Q: What does PET-OMat-S (machine-learned potential) give for Nb replacing Sc (next to 6 Ag, 2 Bi and 6 Sc) in Sc-Ag-Bi compound Sc6Ag5Bi [C2/m, #12] (1 out of 12)?
A: The substitutional energy is 1.7 eV.

Task: estimate the r2SCAN+rVV10 result for Ge replacing O (next to 4 La) in pyrochlore-type La2Zr2O7 (1 out of 28).
Answer: substitutional energy 11.7 eV

Task: estimate the SevenNet-l3i5 (machine-learned potential) result for Te replacing Br in Y2O2BrI [P4mm, #99] (1 out of 4) (remark: doubtful: it includes the strain energy of another functional's geometry).
Answer: substitutional energy 2.2 eV

Q: What does optB88-vdW give for Al replacing Ge in MgPt7Ge2Bi2 [Fmmm, #69] (1 out of 4) (remark: doubtful: it includes the strain energy of another functional's geometry)?
A: The substitutional energy is -0.5 eV.